Computed values

SrV2O5(010) surface [Pmmn], O-terminated, with V, O and SrO beneath
functional: r²SCAN+U
direction-averaged surface stress (tensile positive): 2.1 N/m